Computed values

crystal & symmetry & case & theory & remark & result & experimental value \\
\hline
W$_3$VN$_4$ & Pmm2 & neutral N vacancy (Vac$_{\mathrm{N}}$) (next to 2 V and 4 W), 32-atom host supercell & r²SCAN & - & electronic DOS in a window of about ±0.4 eV centered on the Fermi energy 0.417 states/eV per atom & - \\
Al$_9$Pd$_2$Sr$_3$ & Immm & substitutional Sn impurity at the Al site (SnAl) (4-fold site), x_Sn = 3.7% & HSE & doubtful: the cells may differ in a second way, such as a distortion that only some of them made, so their differences needn't come from the stated change & electronic DOS in a window of about ±0.4 eV centered on the Fermi energy 0.304 states/eV per atom & - \\
TaBa$_2$As$_3$ & - & thin film exposing the (100) face, ca. 13 Å thick, in the ordered crystal's own setting, outermost As sites occupied by P & GGA-PBEsol & - & mean NN distance 2.732 Å; vertical distance between the top and bottom atoms 10.17 Å; shortest interatomic distance between a substituted site and the remainder of the film 2.474 Å & - \\
ZnCuPd$_3$ & Cmcm & - & PET-OMat-S (machine-learned potential) & - & lowest zone-centre optic mode frequency (negative when imaginary) 85.26 cm-1 & - \\
Au$_2$PtLa$_8$ & C2/m & (110) surface plane, 10.0 Å thick layer & HSE12s & - & calculated electronic band gap 0.0 eV & - \\
ordered PbSe$_{0.75}$Te$_{0.25}$ & Cmmm & neutral Se vacancy (VSe) (site 2 of 2), supercell size: 32 atoms, reference: pure elements & optB88-vdW & - & formation energy 2.4 eV & - \\
SnHgAg$_2$S$_2$Se$_2$ & P1 & - & r²SCAN & - & formation energy from the elements -0.3 eV per atom & - \\
SrGeV$_2$O$_8$ & C2/m & - & GGA-PBEsol & - & V/N 14 Å³/atom & - \\
Pt$_{12}$W & Im$\bar{3}$ & (001) surface plane, 11.1 Å thick layer & r2SCAN+D3(BJ) & - & E$_{vac}$ − E$_F$ 5.5 eV & - \\
CoMoNbTi & F$\bar{4}$3m & substitutional Ni impurity at the Co site (NiCo), 1 in every 8 substituted & GGA-PBEsol & - & a-axis lattice constant 6.147 Å; avg. dopant–NN distance (8 neighbors) 2.674 Å; change in average atomic volume 0.219 % & - \\
GeS & R3m & - & GGA-PBEsol & - & formation energy from the elements -0.3 eV per atom & GeS (orthorhombic, Pnma): formation enthalpy = -69 kJ/mol \\
AuRbO & I4/mmm & - & B3LYP & - & isotropic shear modulus μ (Hill approximation) 10.86 GPa; Hill-averaged Young's modulus 28.58 GPa; C$_{11}$ 47.82 GPa; C$_{12}$ 19.45 GPa; C$_{13}$ 14.36 GPa; C$_{33}$ 42.43 GPa & - \\
Nb4GaC2P & P-6m2 & (11-20) surface, 8.0 Å film & rev-vdW-DF2 & doubtful: it includes the strain energy of another functional's geometry & surface energy per unit area 2.8 J m⁻² & - \\
Sn$_4$MnTe$_4$Se & I4 & - & r²SCAN & - & maximum spin magnetic moment on a single atom 4.390 μ_B; mixing energy relative to MnSn$_4$Te$_5$ and MnSn$_4$Se$_5$ in the I4 structure -2.003 meV/atom & - \\
CoAs$_2$O$_6$ & P$\bar{3}$1m & (10$\bar{1}$1) surface plane, 6.1 Å thick layer & r²SCAN & not the ground state & electron affinity 5.2 eV & - \\
BiGdO$_3$ & Cm & substitutional N impurity at the O site (NO) (site 4 of 4), x_N = 16.7% & GGA-PBEsol & - & total magnetization of the cell 15 μ_B; maximum spin magnetic moment on a single atom 6.843 μ_B & - \\
IrCuS$_2$ & P2/m & (100) surface plane, 17.7 Å thick layer & HSE & - & electron affinity 2.9 eV & - \\
B-Ta$_2$O$_5$ & - & (001) surface plane, 8.0 Å thick layer & HSEsol & - & VBM depth below vacuum 9.5 eV & - \\
Hf4S7Se & Cm & sheet, 2 layers & MS0 & - & VBM depth below vacuum 6.5 eV & - \\
ZnAlPS & R3m & - & GGA-PBEsol & - & formation energy from the elements -0.7 eV per atom & - \\
Ni$_2$Co$_5$Fe$_7$ & P4/mmm & substitutional Al impurity at the Co site (AlCo) (site 2 of 3), x_Al = 10% & GGA-PBEsol & - & electronic DOS in a window of about ±0.4 eV centered on the Fermi energy 0.988 states/eV per atom; spin polarization near E$_F$ -64.35 %; total magnetization of the cell 54.35 μ_B; maximum spin magnetic moment on a single atom 2.759 μ_B & - \\
CaY2Cu & P4/mmm & Au substituting for Cu, 1 in 8 & GGA-PBEsol & - & substitutional energy -1.3 eV & - \\
IrFeV$_6$ & Pm$\bar{3}$ & neutral Ir antisite on the Fe site (Ir$_{\mathrm{Fe}}$), supercell size: 32 atoms, reference: pure elements & GGA-PBEsol & - & formation energy -1.2 eV & - \\
HfCoSi3 & Cmmm & - & PET-OMat-S (machine-learned potential) & - & bulk modulus K 151 GPa & - \\